Relaxed structures from a DFT study of Ge on P's site at the In core of the 90° Shockley partial in InP (F-43m)

They can include metastable forms and reference structures, such as a clean host or a free molecule. Learned potentials proposed many of the starting structures, and made any amorphous part.

The defect in the dipole's cell (GeIn288P287, charge +3), relaxed in r2SCAN:
576
Lattice="20.4103 -20.5032 0.021 22.9027 20.5032 -0.0398 0 0 16.707" pbc="T T T"
P 11.426 -10.698 0.019
In 21.085 -9.819 0.004
In 28.28 -9.811 0.006
P 21.137 -7.261 0.01
P 28.305 -7.263 0.011
In 16.332 -6.406 0.007
In 23.544 -6.394 0.008
In 30.703 -6.421 0.03
P 8.856 -3.851 0.001
P 30.78 -3.86 0.013
P 37.693 -3.924 -0.005
P 16.491 -3.845 0.017
P 23.692 -3.836 0.008
In 18.936 -2.989 0.018
In 26.099 -2.958 -0.001
P 19.314 -0.447 0.026
In 21.737 0.441 -0.003
P 36.883 2.93 -0.015
P 22.065 2.985 0.004
P 15.022 3.107 0.014
In 17.406 3.913 0.017
In 24.488 3.861 -0.005
P 31.885 6.347 0.034
P 24.597 6.415 -0.002
P 17.446 6.45 0.019
In 34.311 7.226 -0.012
In 12.681 7.299 -0.005
In 19.844 7.287 0.005
In 27.021 7.256 -0.002
P 12.656 9.825 -0.002
P 19.843 9.835 0.008
P 27.053 9.817 -0.012
In 15.056 10.651 0.042
In 22.241 10.689 -0.01
In 29.474 10.663 -0.006
P 22.18 13.246 -0.021
In 17.398 14.034 -0.003
In 31.867 3.77 0.11
P 15.009 13.192 0.094
In 14.568 0.599 0.236
In 33.184 -3.082 0.289
P 33.933 -0.614 0.897
In 12.056 0.65 1.501
P 36.007 -0.63 1.732
In 12.671 -6.319 2.049
P 12.745 -3.713 1.977
P 7.13 -0.473 2.005
P 30.044 -0.498 2.009
In 4.666 0.433 2.02
In 25.374 0.445 2
In 40.858 0.447 2.015
P 4.399 2.984 2.046
P 11.468 3.083 2.012
In 6.739 3.935 2.011
P 20.834 16.642 2.049
In 23.217 17.506 2.034
P 22.867 20.059 2.004
P 17.633 -17.509 2.074
In 20.035 -16.645 2.073
P 19.915 -14.094 2.081
P 27.089 -14.04 2.073
In 15.028 -13.273 2.09
In 22.311 -13.23 2.081
P 15.039 -10.692 2.091
P 22.286 -10.679 2.087
P 29.454 -10.666 2.097
In 31.863 -9.876 2.101
In 10.22 -9.798 2.104
In 17.462 -9.828 2.095
In 24.681 -9.811 2.088
P 17.519 -7.26 2.106
P 24.721 -7.262 2.092
P 31.845 -7.347 2.101
P 10.238 -7.207 2.084
In 19.945 -6.407 2.101
In 27.119 -6.414 2.092
P 27.226 -3.861 2.083
P 5.203 -3.85 2.081
P 20.1 -3.846 2.115
In 36.512 -3.14 2.098
In 7.638 -3.038 2.1
In 15.28 -2.962 2.082
In 22.526 -2.969 2.094
In 29.621 -3.036 2.097
P 22.926 -0.428 2.073
In 18.238 0.432 2.149
P 18.503 2.981 2.108
P 25.704 2.989 2.07
In 35.546 3.708 2.073
In 28.163 3.818 2.074
In 20.906 3.855 2.099
In 13.836 3.995 2.065
P 35.513 6.302 2.063
P 21.004 6.409 2.095
P 28.242 6.385 2.08
P 13.856 6.511 2.099
In 30.677 7.224 2.126
In 9.071 7.308 2.063
In 16.27 7.29 2.108
In 23.408 7.275 2.088
P 16.253 9.826 2.125
P 23.435 9.833 2.081
P 30.706 9.807 2.086
In 18.648 10.673 2.099
In 25.847 10.68 2.075
P 18.589 13.221 2.095
P 25.804 13.244 2.06
In 20.975 14.086 2.071
In 28.22 14.084 2.056
In 34.227 -6.527 2.229
P 15.836 -0.452 2.183
P 33.035 2.877 2.248
P 34.163 -3.993 2.412
In 32.349 0.413 2.649
P 12.076 -0.373 3.953
P 39.567 -0.44 4.028
In 28.821 0.426 4.042
In 37.084 0.423 3.977
In 11.59 -2.922 4.123
P 3.555 -0.461 4.12
P 26.433 -0.44 4.139
In 1.133 0.435 4.122
In 7.813 0.672 4.093
P 14.912 2.987 4.146
P 36.857 2.964 4.139
P 7.937 3.15 4.132
In 39.29 3.839 4.115
In 10.359 3.938 4.108
P 10.267 6.467 4.147
P 29.499 13.289 4.144
In 24.577 14.08 4.147
P 24.434 16.641 4.124
In 19.631 17.524 4.122
P 21.235 -17.519 4.161
In 23.617 -16.644 4.159
P 16.279 -14.106 4.171
P 23.506 -14.098 4.169
In 18.694 -13.245 4.168
In 25.884 -13.22 4.169
P 11.426 -10.7 4.185
P 18.679 -10.687 4.176
P 25.854 -10.681 4.178
In 13.834 -9.786 4.171
In 21.088 -9.827 4.177
In 28.247 -9.848 4.181
P 21.141 -7.271 4.183
P 28.248 -7.316 4.184
P 13.866 -7.195 4.16
In 30.661 -6.58 4.195
In 16.316 -6.38 4.193
In 23.545 -6.402 4.18
In 9.027 -6.315 4.173
P 30.638 -4.063 4.171
P 37.699 -3.903 4.2
P 16.432 -3.811 4.212
P 23.688 -3.848 4.178
P 9.051 -3.692 4.154
In 3.932 -3.019 4.157
In 18.903 -2.975 4.196
In 26.093 -2.985 4.171
In 14.618 0.429 4.226
In 21.774 0.436 4.191
P 29.355 2.943 4.184
P 22.083 2.984 4.179
In 17.326 3.842 4.185
In 24.506 3.853 4.162
P 31.88 6.341 4.238
P 17.41 6.396 4.195
P 24.614 6.414 4.169
In 34.311 7.216 4.155
In 12.663 7.314 4.184
In 19.814 7.254 4.182
In 27.035 7.269 4.165
P 12.642 9.842 4.186
P 19.831 9.808 4.182
P 27.076 9.838 4.16
In 15.057 10.628 4.22
In 22.229 10.674 4.171
In 29.5 10.702 4.167
P 22.175 13.232 4.159
In 17.396 14.048 4.188
P 19.33 -0.437 4.261
In 31.85 3.764 4.33
P 15.026 13.162 4.27
In 32.924 -3.118 4.492
P 32.247 -0.633 5.128
P 30.168 -0.631 5.952
P 36.125 -0.502 6.125
In 40.803 0.435 6.119
In 11.382 0.643 6.126
P 22.835 20.061 6.143
P 17.605 -17.517 6.246
In 20.015 -16.654 6.246
P 5.207 -3.851 6.236
In 29.582 -3.123 6.245
In 7.639 -3.026 6.206
P 7.133 -0.458 6.203
In 4.674 0.437 6.212
P 4.403 2.987 6.224
P 11.469 3.133 6.246
In 28.128 3.848 6.246
P 35.563 6.39 6.242
In 9.071 7.311 6.232
In 25.849 10.674 6.249
P 25.806 13.239 6.234
In 20.973 14.09 6.243
In 28.223 14.081 6.231
P 20.825 16.648 6.213
In 23.208 17.51 6.204
P 19.902 -14.1 6.26
P 27.091 -14.039 6.262
In 15.071 -13.227 6.261
In 22.301 -13.238 6.259
P 15.055 -10.658 6.257
P 22.277 -10.686 6.268
P 29.455 -10.66 6.268
In 31.859 -9.853 6.299
In 10.221 -9.804 6.272
In 17.479 -9.819 6.263
In 24.672 -9.82 6.268
P 17.532 -7.258 6.266
P 24.707 -7.272 6.274
P 31.846 -7.322 6.306
P 10.234 -7.212 6.263
In 19.955 -6.406 6.271
In 27.108 -6.443 6.278
In 12.668 -6.334 6.267
P 20.108 -3.85 6.27
P 27.189 -3.894 6.272
P 12.734 -3.73 6.277
In 22.532 -2.977 6.268
In 36.505 -3.047 6.273
In 15.244 -2.933 6.317
P 22.929 -0.437 6.279
In 18.087 0.438 6.325
In 25.343 0.458 6.256
P 18.481 2.977 6.274
P 25.685 2.999 6.261
In 20.897 3.844 6.262
In 35.642 3.833 6.269
In 6.744 3.937 6.256
In 13.904 3.93 6.263
P 21.001 6.401 6.268
P 28.231 6.406 6.261
P 13.85 6.46 6.261
In 30.664 7.249 6.303
In 16.258 7.276 6.285
In 23.409 7.266 6.256
P 16.248 9.814 6.307
P 23.436 9.826 6.256
P 30.701 9.823 6.263
In 18.646 10.658 6.27
P 18.593 13.204 6.266
In 34.239 -6.518 6.373
P 15.594 -0.377 6.431
P 33.222 2.936 6.427
P 34.189 -3.979 6.487
In 33.845 0.462 6.817
P 10.537 -0.498 8.193
In 29.12 0.434 8.194
In 37.362 0.4 8.159
P 21.228 -17.519 8.33
In 23.609 -16.639 8.33
P 23.514 -14.089 8.343
In 25.89 -13.19 8.347
P 13.89 -7.227 8.34
P 8.855 -3.851 8.308
P 37.693 -3.924 8.349
In 3.942 -3.025 8.33
In 11.29 -3.017 8.303
P 3.53 -0.467 8.284
P 39.753 -0.455 8.259
P 26.629 -0.432 8.269
In 1.093 0.431 8.283
In 21.737 0.441 8.346
In 8.194 0.525 8.298
P 36.883 2.93 8.338
P 29.389 2.971 8.312
P 7.958 3.055 8.307
In 24.488 3.861 8.347
In 39.292 3.852 8.312
In 10.301 4 8.335
P 10.268 6.512 8.323
In 34.311 7.226 8.334
In 12.681 7.299 8.35
P 27.053 9.817 8.343
In 22.241 10.689 8.344
P 22.181 13.247 8.332
P 29.441 13.231 8.329
In 24.585 14.088 8.323
P 24.436 16.649 8.289
In 19.639 17.493 8.312
P 16.281 -14.094 8.353
In 18.695 -13.236 8.352
P 11.426 -10.698 8.359
P 18.675 -10.676 8.358
P 25.878 -10.65 8.355
In 13.84 -9.806 8.352
In 21.085 -9.819 8.357
In 28.28 -9.811 8.36
P 21.137 -7.261 8.365
P 28.305 -7.263 8.365
In 8.96 -6.42 8.359
In 16.332 -6.405 8.357
In 23.544 -6.394 8.362
In 30.703 -6.421 8.384
P 30.781 -3.86 8.368
P 16.491 -3.844 8.354
P 23.692 -3.836 8.361
In 18.936 -2.989 8.362
In 26.099 -2.958 8.352
P 19.314 -0.447 8.371
P 22.065 2.985 8.355
P 15.024 3.107 8.369
In 17.408 3.914 8.372
P 31.885 6.347 8.386
P 24.597 6.415 8.351
P 17.447 6.451 8.373
In 19.844 7.288 8.358
In 27.021 7.256 8.352
P 12.657 9.825 8.352
P 19.843 9.835 8.361
In 15.056 10.651 8.396
In 29.474 10.663 8.356
P 15.009 13.192 8.447
In 17.398 14.034 8.35
In 31.867 3.77 8.462
In 33.184 -3.083 8.643
In 14.565 0.601 8.598
P 33.933 -0.614 9.251
In 12.066 0.656 9.882
P 36.008 -0.629 10.086
P 12.778 -3.709 10.329
P 7.084 -0.461 10.337
P 17.632 -17.509 10.427
In 20.034 -16.645 10.426
P 19.914 -14.094 10.435
P 27.09 -14.047 10.427
In 15.027 -13.271 10.443
In 22.31 -13.229 10.432
P 15.036 -10.69 10.444
P 22.286 -10.678 10.44
In 10.223 -9.805 10.449
In 17.459 -9.826 10.448
In 24.68 -9.811 10.443
P 24.72 -7.261 10.447
P 10.24 -7.23 10.436
In 27.119 -6.414 10.446
In 12.66 -6.313 10.403
P 27.224 -3.861 10.437
P 5.188 -3.848 10.416
In 7.629 -3.03 10.45
In 15.294 -2.96 10.425
In 22.522 -2.969 10.445
P 30.043 -0.498 10.362
P 22.923 -0.428 10.423
In 4.646 0.45 10.368
In 25.373 0.444 10.352
In 40.861 0.447 10.367
P 4.39 2.997 10.4
P 25.703 2.987 10.422
P 11.471 3.09 10.368
In 35.546 3.711 10.425
In 28.161 3.816 10.427
In 6.74 3.926 10.369
In 13.841 3.997 10.421
P 35.511 6.305 10.413
P 21.005 6.409 10.448
P 28.241 6.381 10.433
In 9.069 7.307 10.418
In 23.409 7.275 10.442
P 23.433 9.832 10.435
P 30.707 9.801 10.442
In 25.845 10.68 10.431
P 18.59 13.223 10.448
P 25.804 13.242 10.414
In 20.977 14.087 10.425
In 28.222 14.088 10.427
P 20.84 16.644 10.401
In 23.225 17.506 10.385
P 22.871 20.06 10.352
P 29.454 -10.666 10.451
In 31.863 -9.877 10.455
P 17.515 -7.257 10.459
P 31.845 -7.347 10.455
In 19.941 -6.405 10.454
P 20.096 -3.844 10.464
In 36.513 -3.14 10.453
In 29.62 -3.036 10.451
P 15.856 -0.45 10.53
In 18.25 0.434 10.498
P 18.508 2.984 10.461
In 20.909 3.856 10.452
P 13.858 6.513 10.453
In 30.676 7.222 10.479
In 16.272 7.293 10.462
P 16.254 9.828 10.478
In 18.649 10.675 10.452
In 34.227 -6.527 10.582
P 33.035 2.878 10.6
P 34.164 -3.993 10.767
In 32.348 0.414 11.002
P 12.163 -0.368 12.31
In 37.086 0.425 12.331
P 39.571 -0.44 12.381
In 28.819 0.425 12.395
In 7.768 0.642 12.45
P 21.23 -17.52 12.515
In 23.607 -16.635 12.512
P 16.277 -14.104 12.524
P 23.503 -14.091 12.523
In 18.693 -13.244 12.522
In 25.886 -13.222 12.522
P 11.423 -10.703 12.538
P 18.676 -10.685 12.529
P 25.854 -10.683 12.531
In 13.829 -9.782 12.524
In 21.086 -9.826 12.53
In 28.247 -9.848 12.535
P 21.138 -7.269 12.536
P 28.248 -7.317 12.538
P 13.861 -7.192 12.513
In 30.661 -6.58 12.549
In 16.309 -6.376 12.546
In 23.543 -6.401 12.534
In 9.032 -6.285 12.527
P 30.638 -4.063 12.524
P 23.683 -3.846 12.532
Ge 9.077 -3.657 12.509
In 3.942 -3.019 12.511
In 18.902 -2.974 12.549
In 26.089 -2.985 12.524
In 11.597 -2.906 12.474
P 3.55 -0.457 12.474
P 26.43 -0.44 12.492
In 1.133 0.433 12.475
In 21.776 0.435 12.545
P 29.354 2.941 12.538
P 14.928 2.999 12.5
P 22.083 2.982 12.533
P 36.857 2.966 12.493
P 7.934 3.127 12.486
In 24.505 3.85 12.516
In 39.291 3.84 12.469
In 10.35 3.934 12.462
In 17.336 3.85 12.539
P 17.416 6.403 12.549
P 24.61 6.409 12.522
P 10.265 6.465 12.501
In 34.311 7.217 12.509
In 12.661 7.312 12.538
In 19.818 7.258 12.536
In 27.031 7.261 12.519
P 12.642 9.841 12.54
P 19.832 9.811 12.535
P 27.07 9.826 12.513
In 22.23 10.676 12.524
In 29.49 10.697 12.52
P 22.176 13.234 12.512
P 29.504 13.267 12.497
In 17.397 14.048 12.542
In 24.578 14.083 12.5
P 24.439 16.644 12.477
In 19.637 17.524 12.476
P 37.703 -3.902 12.554
P 16.435 -3.807 12.565
P 19.336 -0.438 12.614
In 14.658 0.442 12.58
P 31.879 6.339 12.591
In 15.057 10.628 12.574
P 15.027 13.162 12.623
In 31.849 3.763 12.683
In 32.924 -3.118 12.846
P 32.246 -0.633 13.482
P 30.167 -0.631 14.305
P 36.125 -0.502 14.478
In 40.807 0.434 14.474
In 11.4 0.645 14.453
P 22.839 20.062 14.501
P 17.604 -17.517 14.601
In 20.014 -16.654 14.6
P 19.902 -14.1 14.613
P 27.092 -14.045 14.614
In 15.07 -13.225 14.615
In 22.3 -13.237 14.614
P 15.051 -10.657 14.61
P 22.277 -10.684 14.622
P 29.455 -10.661 14.621
In 10.224 -9.81 14.634
In 17.476 -9.817 14.617
In 24.672 -9.82 14.62
P 17.528 -7.256 14.619
P 24.706 -7.272 14.626
P 10.237 -7.236 14.618
In 19.952 -6.405 14.625
In 27.107 -6.443 14.631
In 12.659 -6.327 14.62
P 27.188 -3.894 14.625
P 5.193 -3.849 14.607
P 20.104 -3.849 14.627
P 12.768 -3.726 14.631
In 29.58 -3.123 14.598
In 7.63 -3.018 14.564
In 22.528 -2.977 14.624
In 36.507 -3.046 14.625
P 7.083 -0.446 14.581
P 22.927 -0.437 14.636
In 4.652 0.455 14.571
In 25.342 0.457 14.611
P 4.393 3.001 14.578
P 18.486 2.978 14.629
P 25.684 2.997 14.616
P 11.47 3.135 14.598
In 20.9 3.844 14.616
In 28.127 3.846 14.6
In 35.642 3.835 14.624
In 6.743 3.928 14.605
In 13.903 3.931 14.613
P 21.002 6.402 14.622
P 28.23 6.403 14.615
P 35.561 6.393 14.599
P 13.851 6.461 14.614
In 9.07 7.31 14.585
In 16.259 7.277 14.638
In 23.409 7.265 14.609
P 23.435 9.825 14.609
P 30.702 9.817 14.615
In 18.646 10.659 14.623
In 25.848 10.673 14.599
P 18.594 13.205 14.62
P 25.806 13.237 14.586
In 20.974 14.091 14.596
In 28.225 14.085 14.567
P 20.831 16.65 14.568
In 23.216 17.51 14.559
In 31.859 -9.854 14.652
P 31.846 -7.323 14.66
In 34.24 -6.518 14.726
In 15.257 -2.934 14.681
In 18.099 0.439 14.682
In 30.663 7.247 14.656
P 16.248 9.815 14.661
P 34.19 -3.979 14.84
P 15.616 -0.378 14.788
P 33.222 2.936 14.781
In 33.845 0.463 15.17
P 10.533 -0.499 16.514
In 29.121 0.434 16.549
In 37.362 0.4 16.512
In 11.289 -3.016 16.624
P 3.53 -0.467 16.649
P 39.753 -0.455 16.614
P 26.629 -0.432 16.623
In 1.092 0.431 16.645
In 8.193 0.526 16.638
P 21.228 -17.519 16.686
In 23.609 -16.638 16.689
P 16.281 -14.094 16.706
P 23.514 -14.089 16.699
In 18.695 -13.236 16.705
In 25.89 -13.19 16.696
P 18.675 -10.676 16.71
P 25.878 -10.65 16.707
In 13.84 -9.806 16.708
P 13.89 -7.228 16.692
In 8.96 -6.421 16.695
In 3.942 -3.025 16.684
P 29.389 2.971 16.666
P 7.957 3.056 16.664
In 39.292 3.852 16.665
In 10.3 3.999 16.686
P 10.268 6.512 16.677
P 29.441 13.231 16.673
In 24.585 14.088 16.672
P 24.436 16.649 16.655
In 19.638 17.493 16.664
